When gaseous SnMe(NMe2) (name: (dimethylamido)(methyl)tin) is calculated with G0W0@ωB97X-D3(BJ)//ωB97X-D3(BJ) (remark: not checked against measurements), the binding energy of the occupied level numbered 2 from the HOMO, degenerate sets counted once is 8.4 eV, the binding energy of the occupied level numbered 3 from the HOMO, degenerate sets counted once is 10.7 eV, the binding energy of the occupied level numbered 4 from the HOMO, degenerate sets counted once is 12.9 eV, the binding energy of the occupied level numbered 5 from the HOMO, degenerate sets counted once is 13.6 eV, the binding energy of the occupied level numbered 6 from the HOMO, degenerate sets counted once is 13.9 eV and the binding energy of the occupied level numbered 7 from the HOMO, degenerate sets counted once is 15.0 eV.
We ran G0W0@ωB97X-D3(BJ)//ωB97X-D3(BJ) on gaseous MgCp(SMe) (name: (cyclopentadienyl)(methanethiolato)magnesium) (remark: not checked against measurements) and found that its binding energy of the occupied level numbered 2 from the HOMO, degenerate sets counted once is 9.2 eV, its binding energy of the occupied level numbered 3 from the HOMO, degenerate sets counted once is 9.3 eV, its binding energy of the occupied level numbered 4 from the HOMO, degenerate sets counted once is 12.0 eV, its binding energy of the occupied level numbered 5 from the HOMO, degenerate sets counted once is 13.4 eV, its binding energy of the occupied level numbered 6 from the HOMO, degenerate sets counted once is 14.0 eV and its binding energy of the occupied level numbered 7 from the HOMO, degenerate sets counted once is 14.2 eV.
When gaseous AlMe3(NCMe) (name: (acetonitrile)trimethylaluminium) is calculated with G0W0@ωB97X-D3(BJ)//ωB97X-D3(BJ) (remark: not checked against measurements), the binding energy of the occupied level numbered 2 from the HOMO, degenerate sets counted once is 11.3 eV, the binding energy of the occupied level numbered 3 from the HOMO, degenerate sets counted once is 12.6 eV, the binding energy of the occupied level numbered 4 from the HOMO, degenerate sets counted once is 12.9 eV, the binding energy of the occupied level numbered 5 from the HOMO, degenerate sets counted once is 14.1 eV, the binding energy of the occupied level numbered 6 from the HOMO, degenerate sets counted once is 16.6 eV and the binding energy of the occupied level numbered 7 from the HOMO, degenerate sets counted once is 17.3 eV.
When gaseous Mg(SiH3)2 (name: bis(silyl)magnesium) is calculated with G0W0@ωB97X-D3(BJ)//ωB97X-D3(BJ) (remark: not checked against measurements), the binding energy of the occupied level numbered 2 from the HOMO, degenerate sets counted once is 10.3 eV, the binding energy of the occupied level numbered 3 from the HOMO, degenerate sets counted once is 12.1 eV and the binding energy of the occupied level numbered 4 from the HOMO, degenerate sets counted once is 17.2 eV.
We ran G0W0@ωB97X-D3(BJ)//ωB97X-D3(BJ) on gaseous SnCl3(acac) (name: (acetylacetonato)trichlorotin) (remark: not checked against measurements) and found that its binding energy of the occupied level numbered 2 from the HOMO, degenerate sets counted once is 11.0 eV, its binding energy of the occupied level numbered 3 from the HOMO, degenerate sets counted once is 11.1 eV, its binding energy of the occupied level numbered 4 from the HOMO, degenerate sets counted once is 11.2 eV, its binding energy of the occupied level numbered 5 from the HOMO, degenerate sets counted once is 11.6 eV, its binding energy of the occupied level numbered 6 from the HOMO, degenerate sets counted once is 11.8 eV and its binding energy of the occupied level numbered 7 from the HOMO, degenerate sets counted once is 11.9 eV.
We ran G0W0@ωB97X-D3(BJ)//ωB97X-D3(BJ) on gaseous SbO(OH) (name: hydroxooxoantimony) (remark: not checked against measurements) and found that its binding energy of the occupied level numbered 2 from the HOMO, degenerate sets counted once is 10.8 eV, its binding energy of the occupied level numbered 3 from the HOMO, degenerate sets counted once is 11.3 eV, its binding energy of the occupied level numbered 4 from the HOMO, degenerate sets counted once is 12.8 eV, its binding energy of the occupied level numbered 5 from the HOMO, degenerate sets counted once is 13.1 eV, its binding energy of the occupied level numbered 6 from the HOMO, degenerate sets counted once is 15.5 eV and its binding energy of the occupied level numbered 7 from the HOMO, degenerate sets counted once is 18.4 eV.
We ran G0W0@ωB97X-D3(BJ)//ωB97X-D3(BJ) on gaseous TeH(vinyl) (name: hydrido(vinyl)tellurium) (remark: not checked against measurements) and found that its binding energy of the occupied level numbered 2 from the HOMO, degenerate sets counted once is 10.7 eV, its binding energy of the occupied level numbered 3 from the HOMO, degenerate sets counted once is 11.2 eV, its binding energy of the occupied level numbered 4 from the HOMO, degenerate sets counted once is 12.6 eV, its binding energy of the occupied level numbered 5 from the HOMO, degenerate sets counted once is 14.6 eV, its binding energy of the occupied level numbered 6 from the HOMO, degenerate sets counted once is 16.0 eV and its binding energy of the occupied level numbered 7 from the HOMO, degenerate sets counted once is 18.5 eV.
When gaseous Mg(NH2)2 (name: diamidomagnesium) is calculated with G0W0@ωB97X-D3(BJ)//ωB97X-D3(BJ) (remark: not checked against measurements), the binding energy of the occupied level numbered 2 from the HOMO, degenerate sets counted once is 12.0 eV, the binding energy of the occupied level numbered 3 from the HOMO, degenerate sets counted once is 12.9 eV, the binding energy of the occupied level numbered 4 from the HOMO, degenerate sets counted once is 15.3 eV and the binding energy of the occupied level numbered 5 from the HOMO, degenerate sets counted once is 25.0 eV.
When gaseous AlMe(OH)2 (name: dihydroxo(methyl)aluminium) is calculated with G0W0@ωB97X-D3(BJ)//ωB97X-D3(BJ) (remark: not checked against measurements), the binding energy of the occupied level numbered 2 from the HOMO, degenerate sets counted once is 11.8 eV, the binding energy of the occupied level numbered 3 from the HOMO, degenerate sets counted once is 12.4 eV, the binding energy of the occupied level numbered 4 from the HOMO, degenerate sets counted once is 12.6 eV, the binding energy of the occupied level numbered 5 from the HOMO, degenerate sets counted once is 13.1 eV, the binding energy of the occupied level numbered 6 from the HOMO, degenerate sets counted once is 14.2 eV and the binding energy of the occupied level numbered 7 from the HOMO, degenerate sets counted once is 16.9 eV.
We ran G0W0@ωB97X-D3(BJ)//ωB97X-D3(BJ) on gaseous InMe2(OSiMe3) (name: dimethyl(trimethylsiloxo)indium) (remark: not checked against measurements) and found that its binding energy of the occupied level numbered 2 from the HOMO, degenerate sets counted once is 9.8 eV, its binding energy of the occupied level numbered 3 from the HOMO, degenerate sets counted once is 10.0 eV, its binding energy of the occupied level numbered 4 from the HOMO, degenerate sets counted once is 11.2 eV, its binding energy of the occupied level numbered 5 from the HOMO, degenerate sets counted once is 11.6 eV, its binding energy of the occupied level numbered 6 from the HOMO, degenerate sets counted once is 13.2 eV and its binding energy of the occupied level numbered 7 from the HOMO, degenerate sets counted once is 13.7 eV.
We ran G0W0@ωB97X-D3(BJ)//ωB97X-D3(BJ) on gaseous SnCl4(NHMe2) (name: tetrachloro(dimethylamine)tin) (remark: not checked against measurements) and found that its binding energy of the occupied level numbered 2 from the HOMO, degenerate sets counted once is 11.3 eV, its binding energy of the occupied level numbered 3 from the HOMO, degenerate sets counted once is 11.6 eV, its binding energy of the occupied level numbered 4 from the HOMO, degenerate sets counted once is 11.9 eV, its binding energy of the occupied level numbered 5 from the HOMO, degenerate sets counted once is 12.1 eV, its binding energy of the occupied level numbered 6 from the HOMO, degenerate sets counted once is 13.4 eV and its binding energy of the occupied level numbered 7 from the HOMO, degenerate sets counted once is 13.6 eV.
When gaseous Sb(OEt)3 (name: triethoxoantimony) is calculated with G0W0@ωB97X-D3(BJ)//ωB97X-D3(BJ) (remark: not checked against measurements), the binding energy of the occupied level numbered 2 from the HOMO, degenerate sets counted once is 10.3 eV, the binding energy of the occupied level numbered 3 from the HOMO, degenerate sets counted once is 10.6 eV, the binding energy of the occupied level numbered 4 from the HOMO, degenerate sets counted once is 10.9 eV, the binding energy of the occupied level numbered 5 from the HOMO, degenerate sets counted once is 11.3 eV, the binding energy of the occupied level numbered 6 from the HOMO, degenerate sets counted once is 12.4 eV and the binding energy of the occupied level numbered 7 from the HOMO, degenerate sets counted once is 13.2 eV.
When gaseous MgH2 (name: magnesium dihydride) is calculated with G0W0@ωB97X-D3(BJ)//ωB97X-D3(BJ) (remark: not checked against measurements), the binding energy of the occupied level numbered 2 from the HOMO, degenerate sets counted once is 11.3 eV.
When gaseous GaMe(NMe2)2 (name: bis(dimethylamido)(methyl)gallium) is calculated with G0W0@ωB97X-D3(BJ)//ωB97X-D3(BJ) (remark: not checked against measurements), the binding energy of the occupied level numbered 2 from the HOMO, degenerate sets counted once is 8.6 eV, the binding energy of the occupied level numbered 3 from the HOMO, degenerate sets counted once is 10.5 eV, the binding energy of the occupied level numbered 4 from the HOMO, degenerate sets counted once is 11.1 eV, the binding energy of the occupied level numbered 5 from the HOMO, degenerate sets counted once is 12.7 eV, the binding energy of the occupied level numbered 6 from the HOMO, degenerate sets counted once is 13.0 eV and the binding energy of the occupied level numbered 7 from the HOMO, degenerate sets counted once is 13.5 eV.
When gaseous InFI2 (name: fluorodiiodoindium) is calculated with G0W0@ωB97X-D3(BJ)//ωB97X-D3(BJ) (remark: not checked against measurements), the binding energy of the occupied level numbered 2 from the HOMO, degenerate sets counted once is 10.5 eV, the binding energy of the occupied level numbered 3 from the HOMO, degenerate sets counted once is 10.8 eV, the binding energy of the occupied level numbered 4 from the HOMO, degenerate sets counted once is 11.4 eV, the binding energy of the occupied level numbered 5 from the HOMO, degenerate sets counted once is 12.9 eV, the binding energy of the occupied level numbered 6 from the HOMO, degenerate sets counted once is 13.8 eV and the binding energy of the occupied level numbered 7 from the HOMO, degenerate sets counted once is 15.2 eV.
We ran G0W0@ωB97X-D3(BJ)//ωB97X-D3(BJ) on gaseous InBr3 (name: indium tribromide) (remark: not checked against measurements) and found that its binding energy of the occupied level numbered 2 from the HOMO, degenerate sets counted once is 11.1 eV, its binding energy of the occupied level numbered 3 from the HOMO, degenerate sets counted once is 11.7 eV, its binding energy of the occupied level numbered 4 from the HOMO, degenerate sets counted once is 12.4 eV, its binding energy of the occupied level numbered 5 from the HOMO, degenerate sets counted once is 14.9 eV, its binding energy of the occupied level numbered 6 from the HOMO, degenerate sets counted once is 23.9 eV and its binding energy of the occupied level numbered 7 from the HOMO, degenerate sets counted once is 24.4 eV.
We ran G0W0@ωB97X-D3(BJ)//ωB97X-D3(BJ) on gaseous AlCpH2 (name: (cyclopentadienyl)dihydridoaluminium) (remark: not checked against measurements) and found that its binding energy of the occupied level numbered 2 from the HOMO, degenerate sets counted once is 9.7 eV, its binding energy of the occupied level numbered 3 from the HOMO, degenerate sets counted once is 11.1 eV, its binding energy of the occupied level numbered 4 from the HOMO, degenerate sets counted once is 12.1 eV, its binding energy of the occupied level numbered 5 from the HOMO, degenerate sets counted once is 13.6 eV, its binding energy of the occupied level numbered 6 from the HOMO, degenerate sets counted once is 14.3 eV and its binding energy of the occupied level numbered 7 from the HOMO, degenerate sets counted once is 15.2 eV.
When gaseous SbH2(OiPr) (name: dihydrido(isopropoxo)antimony) is calculated with G0W0@ωB97X-D3(BJ)//ωB97X-D3(BJ) (remark: not checked against measurements), the binding energy of the occupied level numbered 2 from the HOMO, degenerate sets counted once is 10.1 eV, the binding energy of the occupied level numbered 3 from the HOMO, degenerate sets counted once is 10.9 eV, the binding energy of the occupied level numbered 4 from the HOMO, degenerate sets counted once is 12.2 eV, the binding energy of the occupied level numbered 5 from the HOMO, degenerate sets counted once is 12.8 eV, the binding energy of the occupied level numbered 6 from the HOMO, degenerate sets counted once is 13.2 eV and the binding energy of the occupied level numbered 7 from the HOMO, degenerate sets counted once is 13.3 eV.
We ran G0W0@ωB97X-D3(BJ)//ωB97X-D3(BJ) on gaseous In(dmp) (name: (3-dimethylaminopropyl)indium) (remark: not checked against measurements) and found that its binding energy of the occupied level numbered 2 from the HOMO, degenerate sets counted once is 9.0 eV, its binding energy of the occupied level numbered 3 from the HOMO, degenerate sets counted once is 11.1 eV, its binding energy of the occupied level numbered 4 from the HOMO, degenerate sets counted once is 11.6 eV, its binding energy of the occupied level numbered 5 from the HOMO, degenerate sets counted once is 11.9 eV, its binding energy of the occupied level numbered 6 from the HOMO, degenerate sets counted once is 12.9 eV and its binding energy of the occupied level numbered 7 from the HOMO, degenerate sets counted once is 13.1 eV.